{"compound": "Sc2InN3", "space_group": "P-3m1", "system": "neutral missing indium atom (V(In)), 48-atom cell", "method": "r2SCAN meta-GGA", "remark": "doubtful: the moment doesn't fit the electron count, so bands are partly filled on this k-mesh", "computed widest gap near the Fermi level [eV]": 1.244, "computed gap between filled and empty levels [eV]": 0.000}
{"compound": "In2GaAlN4", "space_group": "I-4", "system": "mercury substituting for gallium (Hg(Ga)), 1 in 4", "method": "HSE06+D4", "remark": "doubtful", "computed widest gap near the Fermi level [eV]": 0.521, "net spin moment of the cell [μB]": 1}
{"compound": "cubic BaSnO3", "space_group": "Pm-3m", "system": "lanthanum substituting for barium (La(Ba)), 1 in 8", "method": "PBE+D3", "computed widest gap near the Fermi level [eV]": 0.875, "computed gap between filled and empty levels [eV]": 0.000, "measured": "undoped BaSnO3 (cubic perovskite, Pm-3m): band gap = 3.0 eV (indirect, approximate)"}
{"compound": "MgZnO2", "space_group": "R-3m", "system": "Ag substituting for Mg, 1 in 7", "method": "r²SCAN0", "computed widest gap near the Fermi level [eV]": 2.241, "computed gap between filled and empty levels [eV]": 1.802, "net spin moment of the cell [μB]": 1, "largest spin moment on one atom [μB]": 0.457, "measured": "Mg0.5Zn0.5O (alloy): band gap = 4.5 eV (film, metastable solid solution)"}
{"compound": "ZrTiGe2O8", "space_group": "Immm", "method": "PBE0", "computed widest gap near the Fermi level [eV]": 3.865, "computed gap between filled and empty levels [eV]": 3.865}
{"compound": "Y3ScO6", "space_group": "R3", "method": "DFT-LDA", "computed widest gap near the Fermi level [eV]": 4.425, "computed gap between filled and empty levels [eV]": 4.425}
{"compound": "Na2PtO3", "space_group": "Fddd", "system": "gallium substituting for platinum (Ga(Pt)), 1 in 4", "method": "PBEsol0", "computed widest gap near the Fermi level [eV]": 2.571, "computed gap between filled and empty levels [eV]": 0.735, "largest spin moment on one atom [μB]": 0.265}
{"compound": "ordered AlTe0.5Se0.5", "system": "antimony substituting for selenium (Sb(Se)) in a sheet, 1 in 9", "method": "WC", "computed widest gap near the Fermi level [eV]": 1.232, "computed gap between filled and empty levels [eV]": 0.177}
{"compound": "ordered In0.5Al1.5O3", "space_group": "R3", "method": "HSE06@PBE", "computed widest gap near the Fermi level [eV]": 5.506, "computed gap between filled and empty levels [eV]": 5.506}
{"compound": "ordered In0.6Ga0.4N", "space_group": "Cm", "method": "AM05", "remark": "doubtful: the k-points may have missed a band edge, or a crossing of bands", "computed widest gap near the Fermi level [eV]": 0.264}
{"compound": "In2SeS", "space_group": "R3m", "system": "Sb substituting for S (site 1 of 2), 1 in 8", "method": "r²SCAN+rVV10", "computed widest gap near the Fermi level [eV]": 0.523, "computed gap between filled and empty levels [eV]": 0.000}
{"compound": "GeBiSbTe4", "space_group": "R3m", "system": "neutral Bi vacancy, 28-atom cell", "method": "vdW-DF2", "computed widest gap near the Fermi level [eV]": 0.296, "computed gap between filled and empty levels [eV]": 0.000, "measured": "undoped GeBiSbTe4 (trigonal, R-3m): band gap = 0.2 eV"}